Computed values

a film of orthorhombic ZrPtGe(001) on α-W(111) was studied in r2SCAN+rVV10, where its ideal work of separation equals 4.42 J/m2, its d_min (film–substrate) equals 2.51 Å and its work function difference (ZrPtGe minus W) equals 0.470 eV.
Within r2SCAN+rVV10, a film of rhombohedral BaSiF6(10-10) on cubic Sc2O3(100) is found to have an ideal work of separation of 0.964 J/m2, a d_min (film–substrate) of 2.13 Å and a potential step due to the interface dipole of 0.799 eV.
Within r2SCAN+rVV10, Pbcn CaNb2O6(110) on P21/c La2Si2O7(011) is found to have an ideal work of separation of 1.23 J/m2, a d_min (film–substrate) of 1.95 Å and a potential step due to the interface dipole of 2.05 eV.
Within r2SCAN+rVV10, a film of orthorhombic Sb2S3(100) on cubic AlSb(110) is found to have an ideal work of separation of 0.469 J/m2, a d_min (film–substrate) of 2.31 Å and a potential step due to the interface dipole of -0.135 eV.
Within r2SCAN+rVV10, a film of cubic Ca(100) on orthorhombic Cr3C2(001) is found to have an ideal work of separation of 1.95 J/m2, a d_min (film–substrate) of 2.86 Å and a work function difference (Ca minus Cr3C2) of -1.95 eV.
a film of L12 NbRh3(100) on fcc Cu(100), fit 2 was studied in r2SCAN+rVV10, where its ideal work of separation equals 3.72 J/m2, its d_min (film–substrate) equals 2.46 Å and its work function difference (NbRh3 minus Cu) equals 0.423 eV.
a film of CsCl-type PrMg(110) on rhombohedral MgAl2Se4(0001) was studied in r2SCAN+rVV10 (remark: this method failed a lab check: work of separation), where its ideal work of separation equals 0.434 J/m2.
Within r2SCAN+rVV10, a film of fcc Co(111) on body-centered cubic Nb(110) is found to have an ideal work of separation of 4.80 J/m2, a d_min (film–substrate) of 2.46 Å and a work function difference (Co minus Nb) of 0.589 eV.
Within r2SCAN+rVV10, a film of fcc Cu(111) on orthorhombic SnS(100) (remark: this method failed a lab check: work of separation) is found to have an ideal work of separation of 1.10 J/m2.
Within r2SCAN+rVV10, P63/mmc AuSn(10-11) on F-43m LiZnP(110) (remark: this method failed a lab check: work of separation) is found to have an ideal work of separation of 0.972 J/m2.
Within r2SCAN+rVV10, Tl(0001) on C-terminated WC(0001) is found to have an ideal work of separation of 2.03 J/m2, a metal–substrate work of adhesion Wa (not exceeding 2σ_metal) of 0.938 J/m2, a contact angle θ of 0 ° and a film–substrate separation of 1.99 Å.
C2/m NbSb2(001) on I41/amd YVO4(110) was studied in r2SCAN+rVV10 (remark: this method failed a lab check: work of separation), where its ideal work of separation equals 1.30 J/m2.
Im-3m Na(110) on I4/mcm Hf2Ge(211), fit 4 was studied in r2SCAN+rVV10, where its ideal work of separation equals 1.13 J/m2, its d_min (film–substrate) equals 2.88 Å and its work function difference (Na minus Hf2Ge) equals -1.35 eV.
Within r2SCAN+rVV10, P63/mmc LiO(0001) on R-3m CuInO2(11-20) is found to have an ideal work of separation of 1.28 J/m2, a d_min (film–substrate) of 1.80 Å and a potential step due to the interface dipole of -1.98 eV.
a film of tetragonal FePt(100) on monoclinic NbSb2(20-1) was studied in r2SCAN+rVV10, where its ideal work of separation equals 3.09 J/m2, its d_min (film–substrate) equals 2.60 Å and its work function difference (FePt minus NbSb2) equals -0.0358 eV.
Within r2SCAN+rVV10, a film of tetragonal MgF2(110) on tetragonal AlInAs2(100) [zincblende (110)] is found to have an ideal work of separation of 0.426 J/m2, a d_min (film–substrate) of 1.83 Å and a potential step due to the interface dipole of 0.235 eV.